Calculated properties

compound  case  functional  remark  quadrupole coupling C_Q of ¹⁷O [MHz]  field-gradient asymmetry η
a-InGaZnO$_{4}$ (low density, 5.53 g/cc)  O atom (bonded to 2 In and 2 Zn at 1.89 to 2.21 Å), defect-free, melt-quenched sample 5  r²SCAN  such values missed their lab check; a learned potential made the glass  1.70  0.16